[r²SCAN] Sc2Ni2BiSb (space group No. 6): minimum Sc–Ni interatomic distance = 2.58 Å, minimum Ni–Sb interatomic distance = 2.60 Å, minimum Ni–Bi interatomic distance = 2.68 Å
[r²SCAN] TiNiB3 (space group No. 63): net magnetization = 0.06 μB per atom
[r²SCAN] BaAl4Sb2O12 (space group No. 87): effective hole mass parallel to the ab plane = 2.3 m₀, hole effective mass along the c axis = 2.7 m₀
[r²SCAN] α-NaFeO2-type SrHfN2: electron DOS effective mass = 0.77 m₀, effective DOS N_c (T = 300 K) = 1.7e+19 cm⁻³, energy separation between the two lowest conduction bands = 4.58 eV, valence-band hole effective mass = 0.53 m₀, effective hole mass for density of states calculations = 0.94 m₀, valence band effective density of states N_v at 300 K = 2.3e+19 cm⁻³
[r2SCAN+rVV10] RbAuScTe3 (space group No. 11): minimum Au–Te interatomic distance = 2.72 Å, minimum Sc–Te interatomic distance = 2.91 Å, minimum Rb–Te interatomic distance = 3.60 Å
[r2SCAN+U] RaMn2Cm2O7 (space group No. 139): number of electrons in occupied 3d states per Mn atom = 5.0, centroid of the occupied Mn 3d PDOS (E_F = 0) = -4.40 eV, Cm 6d PDOS per atom integrated over occupied states = 1.2, band center ε_6d − E_F of occupied Cm states = -4.32 eV, Cm 5f PDOS per atom integrated over occupied states = 7.1, band center ε_5f − E_F of occupied Cm states = -2.51 eV
[r2SCAN+rVV10] Na2Mn2PaSe6 (space group C2/m): saturation magnetisation μ_0M_s = 0.39 T, spin polarization at the Fermi level = 100 %
[r²SCAN] Y3IrAl3Sn2 (space group P-62m): number of electrons in occupied 4d states per Y atom = 2.2, centroid of the occupied Y 4d PDOS (E_F = 0) = -2.64 eV, number of electrons in occupied 5d states per Ir atom = 8.1, centroid of the occupied Ir 5d PDOS (E_F = 0) = -3.20 eV, number of electrons in occupied 3p states per Al atom = 2.2, centroid of the occupied Al 3p PDOS (E_F = 0) = -3.67 eV